DFT results

| compound | system | theory | remark | result |
|---|---|---|---|---|
| Ga-site-doped GaAs (F-43m) with 6.9×10²⁰ Hf atoms per cm³ (3.12% of that sublattice) | periodic array of neutral dopants, at the undoped r2SCAN lattice, no spin-orbit coupling | TASK on r2SCAN geometries | not checked against measurements | CBM-referenced L-valley energy of the dopant-free host 0.337 eV; change with doping in the height of the L valley above the conduction band edge -0.006 eV |
| F-43m phase of GaSb with Sn-for-Ga substitution at 6.25% of the Ga positions (doping level 1.1×10²¹ cm⁻³) | periodic array of neutral dopants, at the undoped r2SCAN+rVV10 lattice, no spin-orbit coupling | LAK on r2SCAN geometries | not checked against measurements | CBM-referenced L-valley energy of the dopant-free host 0.132 eV; change with doping in the height of the L valley above the conduction band edge -0.006 eV; energy separation of the Δ valley at 0.81 ΓX from the conduction band edge in the undoped material 0.467 eV; Δ(E_valley − Ec), doped minus undoped, for the CB valley at 0.81 of Γ→X -0.044 eV |